Cr$_2$SiO$_5$ (#36) was studied in PBE+U, where its lattice parameter along the a axis equals 14.20 Å, its cell length b equals 5.313 Å and its length of lattice vector c equals 5.241 Å.